DFT results

At the r2SCAN level, a dilute Mg solute in MgZr15Si16 (Cm) shows a solution energy E_sol of the solute of 0.53 eV, a dopant solution energy at the solubility limit of 0.83 eV, a dopant relaxation volume of 0.2 Å^3 and a binding energy E_bind between a dopant atom and a vacancy of 0.19 eV.